α-cristobalite SiO2(101) with 4.9 single silanols per nm², C atom (in CH3AlCl; bonded to 3 H and Al) of the adsorbed product of the step O-H* + AlMe2Cl → O-AlMeCl* + CH4, coverage 0.61 per nm² / PBEsol ΔSCF on r²SCAN+rVV10 geometries (remark: not checked against measurements; the product may have lower forms) / C 1s binding energy shift relative to C bonded to 3 H and Al in gas-phase AlMe2Cl: -0.64 eV